Computed values

Mo₂BC (molybdenum boron carbide) (I4̄m2), +2% equibiaxial strain in (001), other strain components zero; GGA-PBEsol (remark: doubtful); energy relative to the unstrained cell: 17.25 meV/atom
Hg4SSeTe2 (P3m1), +0.8% uniaxial strain along [0001]; PET-OMAD-S (machine-learned potential); energy relative to the unstrained cell: 0.389 meV/atom; uniaxial stress, positive in tension: 0.490 GPa
AgCuPdSn (Pm), +1.2% (100) biaxial strain; SevenNet-0 (machine-learned potential); energy relative to the unstrained cell: 1.348 meV/atom; mean in-plane stress, positive in tension: 1.043 GPa
Ba₂ZrSnO₆ (P4/mmm), under uniaxial strain of +1% in the [100] direction, other dimensions fixed; rigid-ion Morse (force field); energy relative to the unstrained cell: 1.411 meV/atom; uniaxial stress, positive in tension: 3.064 GPa
Ag8SnSe6 (Pmn21), -1.5% biaxial strain in the (001) plane; PET-MAD-S 1.6 (machine-learned potential); energy relative to the unstrained cell: 1.428 meV/atom; mean in-plane stress, positive in tension: -0.629 GPa
WS2 (P63/mmc), +2% uniaxial strain along [11-20], other dimensions held; LDA; energy relative to the unstrained cell: 5.346 meV/atom; uniaxial stress, positive in tension: 4.910 GPa
TiTaCo₆ (P4/mmm), -1% strain applied along the [100] axis; PET-OMat-S (machine-learned potential); energy relative to the unstrained cell: 0.630 meV/atom; uniaxial stress, positive in tension: -1.680 GPa
Ge₂Ga₂Te₅ (P3̄m1), +2.4% (0001) biaxial strain; rVV10 (remark: doubtful); energy relative to the unstrained cell: 6.740 meV/atom
rutile (titanium(IV) oxide), +2.25% (001) biaxial strain; WC; energy relative to the unstrained cell: 11.68 meV/atom; mean in-plane stress, positive in tension: 7.758 GPa
2H-carborundum, -1% (112̄0) biaxial strain; GGA-PBEsol; energy relative to the unstrained cell: 4.078 meV/atom; mean in-plane stress, positive in tension: -5.659 GPa
ZnSe (zinc monoselenide), -1.2% strain applied along the [110] axis; MACE-MPA-0 (machine-learned potential); energy relative to the unstrained cell: 0.788 meV/atom; uniaxial stress, positive in tension: -0.891 GPa
Zn₂SeTe (R3m), -2.4% (0001) biaxial strain; Stillinger-Weber (force field); energy relative to the unstrained cell: 16.07 meV/atom; mean in-plane stress, positive in tension: -4.518 GPa